Calculated properties

Within DFT-r2SCAN, Ni₃PtSiGe (space group P6̄m2, hexagonal) is found to have a volume of 12.4 Å³ per atom.
CoCdCsH₆ (space group P312, trigonal) (P = 3 GPa) was studied in DFT-PBEsol, where its volume equals 12.3 Å³ per atom.
CdCu₂GeSeS₃ (space group Cm, monoclinic) (Cm configuration, 50% heteroatomic pairs) was studied in DFT-PBEsol, where its volume equals 20.2 Å³ per atom.
Within SevenNet-0 (machine-learned potential), Mg₂Ge₂P₃As (space group Pm, monoclinic) (uniaxially strained by -2% along [001]) is found to have a volume of 23.4 Å³ per atom.
Within HSE06+D3(BJ), CS₂ (space group P4₂/mnm, tetragonal) is found to have a volume of 26.3 Å³ per atom.
Within PET-OMat-S (machine-learned potential), InGaScBN₄ (space group Pm, monoclinic) is found to have a volume of 11.8 Å³ per atom.
Within GAM, La2V2C3 (space group C2/m) is found to have a volume of 16.2 Å³ per atom.
ScPb2TaO6 (space group P21/c) was studied in MACE-MPA-0+D3(BJ) (machine-learned potential), where its volume equals 13.5 Å³ per atom.
Within DFT-PBEsol, CdSb₂ (space group P3̄m1, trigonal) is found to have a volume of 27.1 Å³ per atom.
Ti5Nb (space group P6/mmm) was studied in MS0, where its volume equals 17.2 Å³ per atom.
Within r2SCAN+rVV10, Pt₅Co₆Ti (space group Cmmm, orthorhombic) (remark: doubtful) is found to have a volume of 13.2 Å³ per atom.
Within DFT-HSE06, Ca₄K₂RbCsSb₄ (space group I4mm, tetragonal) is found to have a volume of 41.1 Å³ per atom.